DFT results

ordered CdSe0.5Te0.5 (space group P-4m2) was studied in r2SCAN, where its D_calc equals 5.599 g/cm³ and its mean nearest-neighbour distance equals 2.719 Å.
Ga2Al2Fe7 (space group P-6m2) was studied in PBE, where its D_calc equals 6.802 g/cm³, its mean nearest-neighbour distance equals 2.404 Å, its lattice constant a equals 4.118 Å, its unit-cell parameter c equals 9.715 Å and its mean distance between the Fe site and its first-shell neighbors equals 2.599 Å.